* trigonal Na2TeF6 [P-31m, trigonal]: SevenNet-l3i5+D3(BJ) (machine-learned potential) (remark: without LO-TO splitting) ω_max(Γ) 484 cm^-1
* cubic Gd3ScS [Pm-3m, cubic]: TM electronic density of states near the Fermi level (within about 0.2 eV) 1.500 states/eV per atom, spin polarisation in the vicinity of the Fermi level -23.17 %, max. atomic spin moment m_s 6.938 μ_B
* Na2CdSe2 [P3m1]: GGA-PBEsol atomic volume 24.6 Å³ per atom
* diamond-cubic Ge [Fd-3m, cubic], at 1 GPa: HSE06 hybrid DFT calculated band gap 0.82 eV